{"formula": "a 6-layer stack of MoS2 in AbA BcB CaC AbA CaC AbA stacking", "case": "sites lettered from the bottom, anions in capitals", "xc": "r2SCAN+rVV10", "remark": "not checked against measurements", "share of the VBM partial charge density in layer 6 from the bottom [%]": 5, "E_CBM(K) − E_vac (top side) [eV]": -4.550, "layer-resolved CBM weight (layer 1, numbered bottom to top) [%]": 100, "layer-resolved CBM weight (layer 2, numbered bottom to top) [%]": 0.00, "layer-resolved CBM weight (layer 3, numbered bottom to top) [%]": 0.00, "layer-resolved CBM weight (layer 4, numbered bottom to top) [%]": 0.00}